DFT results

Formula  Case  Method  Remark  O 1s XPS chemical shift vs. the equivalent site in the defect-free crystal [eV]  O 1s core-level shift with respect to the site-averaged pristine bulk value [eV]
baddeleyite (zirconium(IV) oxide)  Cr substituting for Zr (Cr_Zr), charge +2, atom: O with 1 Cr at 1.67 Å and 2 Zr at 2.40 to 2.47 Å, 1.7 Å from the defect  HSE06 ΔSCF on r²SCAN geometries  such values missed their lab check; metastable, as the same atoms form a lower defect; the ground state's spin is unsure  1.82  1.57